TiZr3Ba4O12 (I4mm), V_{Ti}^{0} defect, μ_Ti at the Ti-rich limit by r2SCAN -> defect formation energy 14.99 eV
Cu4TiS4 (I-42m), neutral Ti vacancy, Ti-rich by r2SCAN -> defect formation energy 4.97 eV
Zr3Al4C6 (R-3m), neutral Zr vacancy, site 6c at 0 0 0.39, Zr-rich by r2SCAN -> defect formation energy 7.77 eV
AlGaSb2 (P-4m2), V_{Sb}^{0} defect, μ_Sb at the Sb-rich limit by r²SCAN+rVV10 -> defect formation energy 3.66 eV
α-Ga4GeO8 (C2/m), neutral Ga vacancy, site 4i at 0.46 0 0.28, Ga-rich by r2SCAN -> defect formation energy 9.34 eV
GeAs4Se8 (F-43m), V_{As}^{0} defect, μ_As at the As-rich limit by r²SCAN+rVV10 -> defect formation energy 1.60 eV
CuAu-ordered GaAlN2 (P-4m2), neutral Al vacancy, Al-rich by r2SCAN -> defect formation energy 9.39 eV
stannite ZnCu2SiTe4 (I-42m), V_{Zn}^{0} defect, μ_Zn at the Zn-rich limit by r²SCAN+rVV10 -> defect formation energy 0.99 eV
VTa2O6 (P42/mnm), v_{O}^{0} defect, Wyckoff 4f, x = 0.31, y = 0.31, z = 0, oxygen-rich growth conditions by r²SCAN+U -> defect formation energy 6.88 eV
Sm4N2S3 (C2/m), V_{Sm}^{0} defect, under Sm-rich conditions, 4i site with fractional coordinates 0.44, 0, 0.14 by r2SCAN -> defect formation energy 7.97 eV
yttrium tritelluride (Cmcm), V_{Y}^{0} defect, μ_Y at the Y-rich limit by r²SCAN+rVV10 -> defect formation energy 6.23 eV
MgNi4O8 (R-3m), neutral O vacancy, site 6c at 0 0 0.23, O-rich by r²SCAN+U -> defect formation energy 1.35 eV
C40 vanadium disilicide (P6222), v_{Si}^{0} defect, μ_Si at the Si-rich limit by r2SCAN -> defect formation energy 2.26 eV
Sc3P2 (Pnma), V_{P}^{0} defect, 4c site (0.13, 0.25, 0.29), under P-rich conditions by r2SCAN -> defect formation energy 4.49 eV
Cu3Au-type Ir3V, v_{Ir}^{0} defect, μ_Ir at the Ir-rich limit by r2SCAN -> defect formation energy 3.07 eV
Ru4Y3Si12 (Cmce), V_{Y}^{0} defect, 4a site (0, 0, 0), Y-rich conditions by r2SCAN -> defect formation energy 3.09 eV
beta1-AlCu3 (Fm-3m), V_{Cu}^{0} defect, 8c site (0.25, 0.25, 0.25), under Cu-rich conditions by r2SCAN -> defect formation energy 0.43 eV
Mo3WS8 (P-6m2), V_{W}^{0} defect, μ_W at the W-rich limit by r²SCAN+rVV10 -> defect formation energy 6.82 eV
platinum disulphide (R-3m), V_{S}^{0} defect, μ_S at the S-rich limit by r²SCAN+rVV10 -> defect formation energy 2.08 eV
PbAgDy (P63mc), V_{Pb}^{0} defect, μ_Pb at the Pb-rich limit by r2SCAN (remark: ends as Ag on Pb's site beside a vacancy of Ag) -> defect formation energy 2.03 eV
calcium magnesium silicide (Pnma), V_{Si}^{0} defect, μ_Si at the Si-rich limit by r2SCAN -> defect formation energy 2.54 eV
CuZr2Si4 (Cmcm), V_{Si}^{0} defect, 4c site (0, 0.48, 0.25), under Si-rich conditions by r2SCAN -> defect formation energy 1.37 eV
SnBi12O20 (I23), V_{Bi}^{0} defect, μ_Bi at the Bi-rich limit by r2SCAN -> defect formation energy 5.32 eV
Al9Ir3Ca2 (Cmcm), V_{Ir}^{0} defect, 4a site (0, 0, 0), Ir-rich conditions by r2SCAN -> defect formation energy 4.26 eV